{"formula": "Cd3Pr", "sg": "R-3m", "xc": "PET-OMat-S (machine-learned potential)", "volume [Å³/atom]": 25}
{"formula": "PbMgFeH6", "sg": "F-43m", "case": "at 12 GPa", "xc": "revPBE", "volume [Å³/atom]": 8}
{"formula": "BaPbZr2O6", "sg": "Pmm2", "case": "-1.5% uniaxial strain along [001]", "xc": "r2SCAN", "remark": "doubtful", "hole mass (harmonic mean over directions) [m_e]": 1.642}
{"formula": "Au4Ni2Pd3Sb3", "sg": "P3m1", "xc": "MACE-MPA-0 (machine-learned potential)", "remark": "without LO-TO splitting", "top optical phonon [cm-1]": 268}